DFT results

orthorhombic NbO(AsO₄) [Pnma] was studied in r2SCAN, where its mh* (∥ b) equals 1.0 mₑ, its hole eff. mass (c direction) equals 14 mₑ and its hole effective mass along [100] equals 28 mₑ.